First-principles data

SrMgZnGa2 [I-4m2, #119] was studied in LDA (VWN), where its average DOS within approximately ±0.2 eV of the Fermi level equals 0.404 states/eV per atom.

Cd4SSeTe2 [R3m, #160] (+1% biaxial strain in the (0001) plane) was studied in DFT-HSE06, where its softest optical mode frequency at q = 0 (negative if unstable) equals 26.33 cm-1.

Nb6InBi [Pm-3] was studied in vdW-DF3-opt1, where its volume per atom equals 18.6 Å3/atom.

Ge4SnTe5 [Immm, #71] was studied in DFT-HSE06, where its calculated Eg^dir equals 0.294 eV.

Br3F [Cmc21] (at 4 GPa) was studied in HSE06+D3 (remark: without LO-TO splitting), where its highest phonon wavenumber at q = 0 (without LO–TO splitting) equals 467 cm-1.

Zn2GeSiN4 [Pm] was studied in DFT-PBEsol, where its electron effective mass m* equals 0.20 m0.

Within DFT-r2SCAN, Ca3MgRh4N4 [I4/mmm] is found to have a ΔHf of -0.59 eV/atom.

SrPdSn3 [I4mm, #107] was studied in DFT-r2SCAN, where its average DOS within approximately ±0.2 eV of the Fermi level equals 0.324 states/eV per atom, its unscreened plasma energy averaged over polarisation directions equals 4.550 eV, its free-carrier plasma energy in the ab plane equals 4.874 eV, its Drude plasma energy ħω_p along the c axis equals 3.819 eV, its (ρλ)_avg over directions equals 19.95 10⁻¹⁶ Ω m² and its ρλ figure of merit for basal-plane transport equals 17.91 10⁻¹⁶ Ω m².